Computed values

Calculations on a free-standing (100) film of 6 cation layers cut from polar orthorhombic (Pca21) Hf0.5Zr0.5O2 (polar axis c, Hf and Zr in alternate planes, 1×2 cell, bare, doped with 1 Ce for Hf per 51 Å² cell, dopants in the outermost cation layer at the face with the lower vacuum level before doping) with LDA on r2SCAN+rVV10 geometries (remark: not checked against measurements; the doped film is only metastable; includes a lasting rearrangement of the host) yield an E_sol per Ce (fluorite CeO₂ → monoclinic HfO₂) of -0.456 eV per Ce and a change in vacuum level difference upon doping (initially higher-E_vac face minus initially lower-E_vac face) of 0.36 eV.